DFT results

Ba6Cu3AlGa20 (space group C222, No. 21) was studied in HSE06 (remark: doubtful), where its DOS near E_F (about ±0.4 eV) equals 0.288 states/eV per atom.